Computed values

formula, symmetry, method, result
Cs2BeH4 (cesium beryllium hydride), #62, r²SCAN shifted to the HSE06 gap, refractive index in the long-wavelength limit 1.70; ion-clamped dielectric constant 2.89; real refractive index (589 nm) 1.73; double refraction at long wavelengths 0.001; optical anisotropy Δn (589 nm) 0.001; V-number 30
Sr6Al7O16F, #122, r²SCAN shifted to the HSE06 gap, refractive index in the long-wavelength limit 1.60; ion-clamped dielectric constant 2.56; real refractive index (589 nm) 1.62; double refraction at long wavelengths 0.001; optical anisotropy Δn (589 nm) 0.001; V-number 57
C14H18F2N6O6, #2, r²SCAN+rVV10 shifted to the HSE06 gap, refractive index in the long-wavelength limit 1.69; ion-clamped dielectric constant 2.86; real refractive index (589 nm) 1.73; double refraction at long wavelengths 0.408; optical anisotropy Δn (589 nm) 0.456; V-number 28
Zn2PtBr8 (zinc platinum bromide), #12, r²SCAN+rVV10 shifted to the HSE06 gap, refractive index in the long-wavelength limit 2.40; ion-clamped dielectric constant 5.77; real refractive index (589 nm) 2.95; double refraction at long wavelengths 0.264; optical anisotropy Δn (589 nm) 0.584; absorption threshold for vertical transitions at α = 1 μm⁻¹ 2.38 eV
CuScSnS3, P21/m, r²SCAN shifted to the HSE06 gap, refractive index in the long-wavelength limit 3.06; ion-clamped dielectric constant 9.39; real refractive index (589 nm) 3.53; double refraction at long wavelengths 0.278; optical anisotropy Δn (589 nm) 0.534; absorption threshold for vertical transitions at α = 1 μm⁻¹ 2.25 eV
YbMn(PO4)2, #2, r²SCAN+U shifted to the HSE06 gap, refractive index in the long-wavelength limit 1.77; ion-clamped dielectric constant 3.14; real refractive index (589 nm) 1.81; double refraction at long wavelengths 0.141; optical anisotropy Δn (589 nm) 0.179; V-number 20
TlHgIrF6 (thallium mercury iridium fluoride), #163, r²SCAN shifted to the HSE06 gap with spin–orbit coupling, refractive index in the long-wavelength limit 1.91; ion-clamped dielectric constant 3.66; real refractive index (589 nm) 2.56; double refraction at long wavelengths 0.301; optical anisotropy Δn (589 nm) 1.076; absorption threshold for vertical transitions at α = 1 μm⁻¹ 2.22 eV
AgZn2AlS4, I-42m, r²SCAN shifted to the HSE06 gap, refractive index in the long-wavelength limit 2.28; ion-clamped dielectric constant 5.22; real refractive index (589 nm) 2.38; double refraction at long wavelengths 0.024; optical anisotropy Δn (589 nm) 0.023; V-number 18
K2O2 (potassium oxide), #64, r²SCAN shifted to the HSE06 gap, refractive index in the long-wavelength limit 1.57; ion-clamped dielectric constant 2.45; real refractive index (589 nm) 1.59; double refraction at long wavelengths 0.106; optical anisotropy Δn (589 nm) 0.116; V-number 37
LiTlSnBr6 (lithium thallium tin bromide), #163, r²SCAN+rVV10 shifted to the HSE06 gap, refractive index in the long-wavelength limit 2.02; ion-clamped dielectric constant 4.09; real refractive index (589 nm) 2.18; double refraction at long wavelengths 0.017; optical anisotropy Δn (589 nm) 0.039; absorption threshold for vertical transitions at α = 1 μm⁻¹ 2.36 eV
Ca2O(OH)2, #164, r²SCAN+rVV10 shifted to the HSE06 gap, refractive index in the long-wavelength limit 1.66; ion-clamped dielectric constant 2.75; real refractive index (589 nm) 1.68; double refraction at long wavelengths 0.005; optical anisotropy Δn (589 nm) 0.009; V-number 49
TiSiO4, #216, r²SCAN shifted to the HSE06 gap, refractive index in the long-wavelength limit 1.55; ion-clamped dielectric constant 2.40; real refractive index (589 nm) 1.57; V-number 33; absorption threshold for vertical transitions at α = 1 μm⁻¹ 6.10 eV; calculated onset energy in excess of the band gap E_g 0.24 eV
RbPaSe2S, #123, r²SCAN+rVV10 shifted to the HSE06 gap, refractive index in the long-wavelength limit 2.77; ion-clamped dielectric constant 7.67; real refractive index (589 nm) 2.90; double refraction at long wavelengths 0.131; optical anisotropy Δn (589 nm) 0.026; absorption threshold for vertical transitions at α = 1 μm⁻¹ 1.65 eV
AgCrZrS4 (silver chromium zirconium sulfide), #10, r²SCAN shifted to the HSE06 gap, refractive index in the long-wavelength limit 3.04; ion-clamped dielectric constant 9.22; real refractive index (589 nm) 3.68; double refraction at long wavelengths 0.271; optical anisotropy Δn (589 nm) 0.301; absorption threshold for vertical transitions at α = 1 μm⁻¹ 1.41 eV
C12H21ClO3Sn2, #2, r²SCAN+rVV10 shifted to the HSE06 gap, refractive index in the long-wavelength limit 1.67; ion-clamped dielectric constant 2.79; real refractive index (589 nm) 1.69; double refraction at long wavelengths 0.044; optical anisotropy Δn (589 nm) 0.051; V-number 42
RbLiSO3·2H2O, Cm, r²SCAN shifted to the HSE06 gap, refractive index in the long-wavelength limit 1.54; ion-clamped dielectric constant 2.38; real refractive index (589 nm) 1.56; double refraction at long wavelengths 0.034; optical anisotropy Δn (589 nm) 0.036; V-number 57